Relaxed structures from a DFT study of interstitial O at the threading screw (c-type) dislocation in AlN (P63mc)

They can include metastable forms and reference structures, such as a clean host or a free molecule. Learned potentials proposed many of the starting structures, and made any amorphous part.

The defect in the dipole's cell (Al336N336O, charge +1, net moment 1 μB), relaxed in r2SCAN:
673
Lattice="17.0646 -18.8737 2.4891 20.2065 18.8737 -2.4891 0 0 9.9566" pbc="T T T"
N 26.652 11.681 -1.416
N 17.378 11.683 -1.307
N 15.834 14.352 -1.262
N 20.466 11.694 -1.192
N 23.56 11.697 -1.23
N 18.918 14.407 -1.07
Al 14.23 9.9 -1.011
N 22.019 14.404 -1.034
Al 26.674 9.883 -0.876
Al 15.798 7.229 -0.82
Al 25.102 7.209 -0.755
Al 17.353 9.887 -0.753
Al 15.797 12.55 -0.794
N 20.462 17.106 -0.77
Al 23.561 9.894 -0.689
Al 25.128 12.58 -0.67
Al 17.339 4.508 -0.56
Al 18.897 7.193 -0.646
Al 22.002 7.194 -0.624
Al 20.456 9.889 -0.646
Al 18.908 12.583 -0.601
Al 22.017 12.585 -0.562
Al 20.441 4.499 -0.474
Al 23.547 4.501 -0.532
Al 17.351 15.264 -0.461
Al 20.468 15.274 -0.365
Al 21.98 1.807 -0.238
N 34.348 1.799 -0.225
N 4.919 4.514 -0.105
Al 1.813 0.887 0.103
Al 4.91 0.888 0.096
N 7.984 4.629 0.097
Al 14.108 -0.923 0.192
Al 35.966 0.879 0.159
N 31.024 1.718 0.155
N 9.339 2.089 0.177
N 32.81 4.475 0.209
Al 26.502 -0.952 0.268
Al 32.793 0.845 0.313
Al 7.95 0.934 0.252
N 9.602 7.228 0.402
Al 15.762 -3.584 0.486
Al 25.057 -3.601 0.505
Al 6.462 3.605 0.483
N 11.16 9.925 0.549
N 11.07 -4.509 0.598
Al 29.628 -1.42 0.617
N 11.161 4.521 0.588
N 29.759 -4.496 0.708
Al 11.066 1.508 0.674
N 29.69 4.511 0.666
Al 12.665 -3.532 0.82
Al 7.984 6.364 0.807
N 12.71 7.224 0.763
Al 26.599 -6.333 0.889
Al 28.06 -3.756 0.943
Al 31.293 3.563 0.914
Al 9.452 3.786 0.883
N 28.184 7.197 0.873
N 14.259 9.923 0.891
N 12.873 1.972 1.034
N 26.636 9.879 1.025
N 7.988 -4.487 1.058
N 31.381 -1.894 1.143
N 14.279 4.565 1.095
N 26.576 4.555 1.109
N 15.815 7.222 1.081
N 25.065 7.211 1.142
N 17.364 9.904 1.145
N 15.816 12.611 1.099
Al 11.136 -6.291 1.177
N 9.574 -1.733 1.226
N 28.025 1.957 1.244
Al 11.12 6.319 1.168
N 23.54 9.904 1.211
N 25.099 12.598 1.232
Al 9.578 -8.995 1.317
Al 29.736 -6.284 1.293
N 17.34 4.479 1.34
Al 29.78 6.301 1.273
N 18.898 7.186 1.254
N 21.988 7.189 1.277
Al 12.674 9.016 1.324
N 20.452 9.897 1.254
N 18.916 12.608 1.297
N 22.006 12.605 1.338
N 4.913 -4.475 1.353
N 20.434 4.475 1.427
N 23.524 4.485 1.367
N 17.375 15.314 1.43
Al 9.574 -3.615 1.511
N 6.442 -1.773 1.533
N 25.046 1.784 1.549
Al 28.225 8.989 1.465
Al 14.225 11.71 1.494
N 20.467 15.304 1.533
Al 8.025 -6.3 1.552
Al 29.611 1.128 1.587
N 15.762 1.752 1.574
Al 12.702 3.691 1.557
Al 28.163 3.765 1.611
Al 26.638 6.348 1.639
Al 14.234 6.354 1.577
Al 15.786 9.016 1.63
Al 31.315 -3.629 1.662
N 3.364 -1.768 1.681
N 34.391 -1.756 1.693
N 18.869 1.771 1.66
N 21.97 1.773 1.663
Al 25.1 9.001 1.719
Al 26.66 11.655 1.668
Al 17.33 6.301 1.813
Al 18.895 8.989 1.806
Al 22.001 8.992 1.837
Al 17.351 11.688 1.768
Al 23.562 11.689 1.849
Al 15.791 14.387 1.781
Al 6.481 -3.607 1.921
Al 15.765 3.61 1.911
Al 25.084 3.622 1.943
Al 20.439 6.294 1.909
Al 23.543 6.302 1.854
Al 20.457 11.686 1.885
N 17.29 -0.93 1.981
N 20.4 -0.924 1.965
N 23.479 -0.928 1.988
N 1.806 0.926 2.003
N 4.911 0.934 2.002
Al 18.91 14.379 2.011
Al 22.02 14.379 2.044
Al 3.372 -3.599 2.087
N 14.086 -0.976 2.112
N 26.449 -0.915 2.104
N 29.186 -0.525 2.087
N 7.955 0.947 2.117
N 35.959 0.926 2.05
Al 18.873 3.602 2.068
Al 21.981 3.603 2.077
N 18.861 -3.615 2.249
Al 7.893 -0.88 2.227
Al 10.675 -0.706 2.208
Al 14.129 0.949 2.183
Al 26.564 0.913 2.207
N 32.779 0.94 2.203
N 18.868 -14.377 2.339
N 21.973 -3.614 2.264
Al 32.748 -0.98 2.332
Al 4.908 -0.907 2.344
Al 17.305 0.91 2.328
Al 23.512 0.91 2.335
Al 20.472 17.07 2.299
N 15.738 -14.387 2.437
N 20.424 -6.298 2.431
N 15.746 -3.622 2.382
N 25.081 -3.614 2.409
Al 1.816 -0.908 2.392
Al 35.968 -0.914 2.405
Al 20.414 0.909 2.355
N 10.982 1.011 2.44
N 6.479 3.63 2.389
N 17.311 -11.697 2.517
N 20.426 -11.678 2.485
N 18.87 -8.995 2.517
N 21.98 -8.975 2.549
N 17.312 -6.307 2.485
N 23.542 -6.298 2.527
N 23.526 -11.633 2.605
N 15.76 -9.015 2.63
N 14.191 -11.699 2.693
N 25.105 -8.972 2.734
N 14.206 -6.346 2.686
N 12.637 -3.684 2.726
Al 15.731 -1.77 2.719
Al 18.85 -1.784 2.653
Al 21.942 -1.785 2.663
Al 3.364 1.785 2.683
N 9.556 3.71 2.742
N 8.03 6.342 2.707
N 26.657 -6.279 2.791
N 28.178 -3.571 2.798
Al 24.991 -1.784 2.772
Al 6.444 1.793 2.778
Al 34.419 1.753 2.811
N 31.3 3.659 2.803
Al 17.322 -15.297 2.888
Al 20.428 -15.291 2.861
N 12.643 -9.002 2.884
Al 20.416 -4.482 2.902
Al 28.061 -1.684 2.894
Al 18.878 -12.598 3.036
N 11.081 -11.688 2.997
Al 17.319 -4.485 2.958
Al 23.517 -4.484 2.985
Al 9.497 1.864 3.046
Al 4.913 4.492 2.97
Al 14.208 -15.308 3.059
Al 15.773 -12.606 3.14
Al 21.975 -12.579 3.081
Al 17.331 -9.906 3.143
Al 20.427 -9.886 3.105
Al 18.876 -7.189 3.065
Al 21.972 -7.176 3.091
N 11.088 -6.309 3.078
N 11.161 6.295 3.068
Al 23.519 -9.857 3.221
N 9.539 -8.995 3.215
Al 15.786 -7.215 3.189
N 29.784 -6.22 3.197
Al 14.239 -4.544 3.17
Al 7.981 4.536 3.228
N 29.743 6.294 3.174
N 12.711 8.993 3.224
Al 14.228 -9.906 3.324
Al 25.077 -7.173 3.273
Al 26.612 -4.465 3.266
Al 12.724 -1.962 3.314
Al 31.464 1.899 3.316
Al 32.899 4.512 3.276
Al 12.669 -12.603 3.385
N 9.432 -3.724 3.381
N 28.196 8.984 3.365
N 14.27 11.697 3.392
Al 26.638 -9.856 3.475
Al 12.681 -7.209 3.474
N 7.964 -6.331 3.453
N 29.677 1.336 3.466
N 12.669 3.533 3.454
N 28.11 3.745 3.475
N 14.248 6.284 3.472
N 26.612 6.332 3.538
Al 9.569 7.211 3.472
N 15.809 8.988 3.529
Al 11.127 -9.899 3.622
Al 28.192 -7.153 3.591
N 31.343 -3.454 3.585
N 25.085 8.996 3.618
Al 11.128 9.913 3.626
N 26.644 11.668 3.568
Al 11.105 -4.519 3.664
Al 11.076 4.511 3.685
N 17.347 6.274 3.713
N 18.914 8.972 3.705
N 22.003 8.983 3.738
N 17.392 11.666 3.663
N 23.56 11.699 3.75
N 15.898 14.338 3.669
Al 9.573 -7.211 3.836
Al 29.729 -4.421 3.777
N 6.44 -3.574 3.83
N 10.969 -1.365 3.801
N 15.783 3.567 3.802
N 25.076 3.587 3.848
Al 29.79 4.519 3.766
N 20.446 6.272 3.809
N 23.536 6.28 3.756
N 20.472 11.688 3.786
Al 12.663 7.205 3.852
Al 28.223 7.201 3.949
N 18.945 14.39 3.911
N 22.032 14.402 3.945
N 3.353 -3.57 3.987
N 18.883 3.574 3.966
N 21.983 3.573 3.977
Al 14.227 9.897 3.969
N 7.914 -0.862 4.073
N 14.12 0.868 4.097
N 26.581 0.9 4.068
Al 14.196 4.495 4.149
Al 26.668 9.876 4.108
Al 7.978 -4.594 4.174
Al 9.295 -2.054 4.204
N 4.895 -0.872 4.243
N 17.305 0.877 4.221
N 23.528 0.88 4.237
Al 28.028 2.017 4.153
Al 26.613 4.588 4.232
Al 15.775 7.197 4.158
Al 25.09 7.22 4.23
Al 17.351 9.872 4.222
Al 15.824 12.541 4.166
N 20.519 17.104 4.201
N 1.813 -0.875 4.289
N 32.819 -0.857 4.252
N 35.983 -0.87 4.292
N 20.424 0.88 4.254
Al 12.45 1.769 4.253
Al 18.887 7.185 4.331
Al 20.453 9.884 4.332
Al 23.557 9.898 4.292
Al 25.129 12.583 4.309
Al 4.915 -4.5 4.432
Al 17.31 4.496 4.416
Al 23.537 4.505 4.447
Al 21.994 7.194 4.356
Al 18.917 12.572 4.378
Al 22.02 12.585 4.417
Al 20.43 4.496 4.504
Al 17.394 15.262 4.505
N 15.802 -1.827 4.614
N 18.888 -1.813 4.552
N 22.002 -1.809 4.565
N 3.39 1.813 4.583
Al 15.702 1.805 4.593
Al 20.488 15.274 4.609
Al 6.446 -1.804 4.671
N 25.143 -1.8 4.675
Al 31.293 -1.826 4.694
Al 34.415 -1.801 4.719
N 6.527 1.816 4.679
Al 18.857 1.807 4.729
Al 21.976 1.808 4.741
Al 25.081 1.822 4.651
N 34.45 1.808 4.71
N 17.315 -15.265 4.787
N 20.432 -15.259 4.762
N 20.44 -4.499 4.802
Al 3.366 -1.805 4.764
N 28.327 -1.734 4.809
N 18.879 -12.58 4.936
N 17.328 -4.513 4.858
N 23.569 -4.492 4.888
N 9.708 1.867 4.903
N 4.943 4.505 4.873
N 14.193 -15.273 4.953
N 15.76 -12.587 5.039
N 21.991 -12.563 4.982
N 17.328 -9.904 5.043
N 20.438 -9.881 5.007
N 18.883 -7.198 4.965
N 21.998 -7.181 4.992
Al 20.435 -0.884 5.044
N 23.55 -9.86 5.12
N 15.786 -7.239 5.088
N 14.266 -4.623 5.066
N 12.915 -2.081 5.147
Al 17.342 -0.883 5.053
Al 23.545 -0.876 5.076
Al 26.688 -0.844 5.144
Al 1.836 0.887 5.081
Al 4.948 0.885 5.085
Al 36.014 0.879 5.134
N 31.484 1.926 5.146
N 8.062 4.526 5.118
Al 17.324 -17.094 5.196
N 14.208 -9.897 5.224
N 25.122 -7.175 5.171
N 26.712 -4.466 5.16
Al 14.304 -0.927 5.219
Al 8.139 0.929 5.182
N 32.867 4.533 5.179
N 12.652 -12.566 5.28
Al 18.883 -3.581 5.327
Al 21.987 -3.58 5.34
N 29.592 -1.016 5.297
Al 32.967 0.887 5.326
Al 18.88 -14.395 5.416
N 26.675 -9.865 5.374
N 12.651 -7.217 5.376
Al 15.789 -3.599 5.447
Al 29.855 0.994 5.446
N 9.613 7.209 5.37
Al 15.776 -14.404 5.512
N 11.095 -9.899 5.521
N 28.247 -7.166 5.488
Al 20.431 -6.278 5.51
Al 25.097 -3.572 5.5
Al 6.485 3.587 5.477
N 11.158 9.899 5.525
Al 17.333 -11.703 5.594
Al 20.429 -11.686 5.563
Al 18.882 -8.99 5.594
Al 21.977 -8.971 5.63
Al 17.337 -6.293 5.559
Al 23.536 -6.273 5.609
N 11.093 -4.512 5.563
Al 11.19 -1.497 5.65
N 11.181 4.514 5.579
Al 23.518 -11.658 5.691
Al 15.794 -9.014 5.71
N 9.543 -7.208 5.737
N 29.849 -4.433 5.685
N 29.76 4.491 5.66
N 12.707 7.204 5.749
Al 14.236 -11.691 5.771
Al 25.086 -8.969 5.81
Al 14.269 -6.356 5.78
Al 9.585 3.539 5.804
Al 8.022 6.304 5.778
N 28.197 7.192 5.848
Al 26.647 -6.267 5.858
Al 12.801 -3.777 5.854
Al 28.214 -3.517 5.865
Al 31.393 3.617 5.938
N 14.262 9.894 5.868
Al 12.682 -9.004 5.963
N 9.384 -1.963 6.016
N 28.198 1.82 6.007
N 14.268 4.493 6.032
N 26.651 9.894 6.007
Al 11.132 -11.685 6.081
Al 11.135 -6.308 6.143
N 7.976 -4.553 6.078
N 26.644 4.502 6.125
N 15.811 7.195 6.053
N 25.09 7.195 6.128
N 17.376 9.872 6.121
N 15.858 12.534 6.066
N 12.682 1.742 6.196
Al 11.116 6.296 6.158
Al 29.787 6.285 6.248
N 18.906 7.176 6.232
N 20.461 9.89 6.233
N 23.551 9.9 6.191
N 25.113 12.606 6.208
Al 9.58 -8.997 6.294
Al 29.747 -6.252 6.268
N 4.916 -4.47 6.332
N 17.344 4.479 6.319
N 23.553 4.465 6.349
N 22 7.181 6.257
Al 12.675 8.997 6.302
N 18.926 12.593 6.28
N 22.017 12.603 6.317
N 20.448 4.47 6.405
Al 28.234 8.988 6.441
N 17.386 15.295 6.415
Al 9.553 -3.681 6.538
N 15.813 1.779 6.498
Al 12.68 3.624 6.486
Al 28.243 3.587 6.514
Al 14.229 6.306 6.531
Al 14.239 11.678 6.462
N 20.482 15.303 6.509
Al 8.019 -6.342 6.555
N 31.716 -1.878 6.562
N 34.569 -1.774 6.616
N 6.495 -1.744 6.567
N 25.147 1.737 6.557
N 18.894 1.771 6.631
N 22.006 1.765 6.642
Al 26.671 6.315 6.616
Al 15.788 8.992 6.603
Al 26.685 11.684 6.645
Al 31.423 -3.704 6.705
N 3.394 -1.765 6.665
Al 25.117 8.997 6.696
Al 17.373 11.648 6.749
Al 17.334 6.297 6.791
Al 23.559 6.291 6.831
Al 18.906 8.976 6.785
Al 22.012 8.987 6.815
Al 23.577 11.69 6.826
Al 15.862 14.267 6.797
Al 6.49 -3.602 6.9
N 20.445 -0.925 6.944
Al 15.774 3.613 6.888
Al 25.123 3.594 6.918
Al 20.448 6.289 6.887
Al 20.47 11.68 6.864
N 17.342 -0.93 6.958
N 23.572 -0.933 6.968
N 1.839 0.928 6.983
N 4.957 0.936 6.98
N 36.012 0.93 7.04
Al 18.884 3.602 7.042
Al 18.929 14.369 6.985
Al 22.035 14.378 7.022
N 17.339 -17.062 7.095
Al 3.383 -3.596 7.069
N 26.796 -0.994 7.073
N 14.301 -0.939 7.083
Al 30.26 -0.936 7.067
N 8.164 0.983 7.102
Al 21.998 3.597 7.056
N 18.881 -3.615 7.228
N 21.996 -3.615 7.238
Al 8.128 -0.941 7.172
Al 11.57 0.725 7.177
O 30.227 0.794 7.229
Al 14.357 0.889 7.193
Al 26.761 0.912 7.153
N 32.969 0.932 7.204
N 18.884 -14.377 7.317
Al 4.953 -0.904 7.327
Al 17.346 0.912 7.3
Al 20.441 0.909 7.331
Al 23.56 0.905 7.308
Al 20.5 17.064 7.289
N 15.763 -14.378 7.413
N 20.433 -6.3 7.409
N 15.772 -3.624 7.353
N 25.116 -3.622 7.389
N 11.277 -0.993 7.41
Al 1.854 -0.906 7.373
Al 33.122 -0.905 7.363
Al 36.063 -0.911 7.39
N 6.5 3.626 7.373
N 17.32 -11.693 7.495
N 20.437 -11.683 7.464
N 18.876 -8.996 7.495
N 21.989 -8.984 7.529
N 17.322 -6.31 7.461
N 23.55 -6.298 7.508
N 23.549 -11.668 7.587
N 15.767 -9.008 7.611
Al 18.886 -1.784 7.634
Al 21.99 -1.785 7.637
N 14.206 -11.679 7.672
N 25.106 -8.989 7.707
N 14.223 -6.334 7.68
N 26.662 -6.32 7.747
N 12.696 -3.7 7.713
Al 15.808 -1.788 7.74
Al 25.12 -1.776 7.71
Al 3.394 1.788 7.658
Al 6.517 1.776 7.713
N 9.613 3.692 7.71
N 8.041 6.348 7.67
Al 20.444 -15.292 7.838
N 28.231 -3.659 7.757
Al 34.48 1.784 7.829
N 31.304 3.566 7.837
Al 17.339 -15.295 7.865
N 12.647 -8.995 7.863
Al 17.335 -4.49 7.933
Al 20.431 -4.482 7.88
Al 14.238 -15.298 8.023
Al 18.886 -12.598 8.015
N 11.091 -11.681 7.982
Al 18.883 -7.19 8.043
N 11.093 -6.284 8.044
Al 23.532 -4.479 7.967
Al 12.757 -1.853 8.013
Al 4.925 4.485 7.952
Al 15.783 -12.599 8.116
Al 21.986 -12.59 8.062
Al 17.336 -9.903 8.123
Al 20.432 -9.89 8.084
Al 21.979 -7.181 8.069
Al 31.375 1.735 8.129
N 11.164 6.314 8.059
N 29.737 6.255 8.149
Al 23.528 -9.88 8.197
N 9.544 -8.98 8.195
Al 15.796 -7.211 8.176
Al 25.077 -7.192 8.243
N 29.781 -6.289 8.168
Al 14.27 -4.529 8.198
Al 26.623 -4.522 8.213
Al 8.009 4.548 8.157
N 12.713 9 8.202
Al 14.234 -9.895 8.306
Al 28.141 -1.929 8.315
Al 9.524 1.969 8.299
Al 32.895 4.469 8.269
N 28.2 8.975 8.341
Al 12.69 -12.581 8.368
Al 12.684 -7.2 8.448
N 8.005 -6.274 8.45
N 9.585 -3.522 8.435
N 28.158 3.543 8.435
N 12.821 3.732 8.356
N 14.288 6.338 8.432
N 14.264 11.692 8.365
Al 26.636 -9.878 8.45
N 26.637 6.297 8.512
Al 9.569 7.211 8.456
N 15.819 9.006 8.505
Al 11.129 -9.893 8.603
Al 28.186 -7.187 8.57
N 31.438 -3.776 8.556
Al 11.147 4.525 8.644
N 25.096 8.989 8.593
Al 11.123 9.899 8.605
Al 11.178 -4.501 8.661
Al 29.783 4.473 8.727
N 17.359 6.284 8.694
N 23.546 6.272 8.73
N 18.916 8.98 8.686
N 22.007 8.983 8.715
Al 9.59 -7.194 8.827
Al 29.756 -4.522 8.772
N 6.471 -3.559 8.791
N 29.894 -1.327 8.754
N 11.281 1.376 8.777
N 15.813 3.581 8.798
N 25.087 3.559 8.819
N 20.453 6.274 8.787
Al 12.68 7.218 8.818
N 18.9 3.575 8.942
Al 28.231 7.191 8.93
N 3.373 -3.57 8.968
N 14.336 0.869 9.041
N 21.992 3.571 8.954
Al 8.06 -4.486 9.132
N 8.137 -0.86 9.087
N 26.633 0.826 9.078
Al 14.276 4.601 9.148
Al 31.574 -2.04 9.245
Al 9.809 -1.76 9.241
N 4.952 -0.871 9.22
N 32.992 -0.867 9.21
N 17.355 0.877 9.2
N 20.435 0.878 9.229
N 23.522 0.866 9.203
Al 12.957 2.061 9.177
Al 26.63 4.551 9.176
N 1.836 -0.877 9.272
N 36.016 -0.88 9.292
Al 4.946 -4.491 9.407
Al 27.957 2 9.409
N 18.851 -1.813 9.534
N 21.954 -1.819 9.534
Al 6.555 -1.798 9.585
N 15.718 -1.813 9.642
N 25.027 -1.837 9.598
N 3.36 1.815 9.557
N 6.449 1.833 9.609
Al 15.806 1.811 9.634
Al 25.067 1.802 9.612
N 20.445 -15.257 9.739
Al 3.403 -1.804 9.737
Al 18.885 1.81 9.715
N 17.328 -15.259 9.766
N 17.299 -4.506 9.836
N 20.418 -4.502 9.78
Al 34.477 -1.821 9.757
N 14.215 -15.264 9.927
N 18.879 -12.576 9.915
N 18.868 -7.196 9.944
N 23.529 -4.51 9.865
N 12.538 -1.861 9.871
N 15.762 -12.581 10.017
N 21.993 -12.57 9.962
N 17.319 -9.895 10.023
N 20.431 -9.883 9.985
N 21.981 -7.189 9.969
Al 17.298 -0.881 10.042
Al 20.403 -0.887 10.021
Al 23.484 -0.892 10.042
N 23.539 -9.872 10.095
N 15.758 -7.212 10.073
N 25.088 -7.218 10.144
N 26.601 -4.605 10.108
N 14.185 -4.524 10.089
N 27.916 -2.082 10.136
Al 17.356 -17.086 10.178
N 14.2 -9.9 10.205
N 12.645 -12.597 10.269
N 12.635 -7.211 10.346
Al 18.862 -3.582 10.305
Al 21.962 -3.584 10.319
Al 18.889 -14.392 10.394
N 26.668 -9.874 10.353
Al 15.785 -14.394 10.49
Al 20.43 -11.687 10.541
N 11.09 -9.907 10.501
N 28.223 -7.192 10.475
Al 17.322 -6.286 10.542
Al 20.42 -6.28 10.487
Al 17.331 -11.697 10.573
Al 18.876 -8.988 10.572
Al 21.971 -8.976 10.605
Al 23.52 -6.286 10.583
Al 23.521 -11.665 10.661
Al 15.779 -9.001 10.689
N 9.546 -7.201 10.724
Al 14.228 -11.699 10.751
Al 25.071 -8.991 10.789
Al 14.225 -6.303 10.751
Al 12.676 -8.998 10.94
Al 11.124 -11.701 11.055
N 17.304 -17.064 12.078
